## MoC [P-6m2], K migration by the vacancy mechanism, on Mo's site, paired with a vacancy of Mo
r2SCAN results
Q_Bader(K), lowest-energy state: 0.63 e
magnetic moment of the potassium atom in the minimum-energy configuration: 0 μ_B
relaxation volume in the lowest-energy state: 5.8 Å3
closest K-C contact in the lowest-energy structure: 2.41 angstrom
closest K-Mo contact in the lowest-energy structure: 2.96 angstrom

## Ta2N [P-31m], K on Ta's site
r2SCAN results
Bader charge on K: 0.50 e
K site moment, m(K): 0 μ_B
defect relaxation volume: 7.2 Å3
shortest K-N interatomic distance: 2.32 angstrom
shortest K-Ta interatomic distance: 2.98 angstrom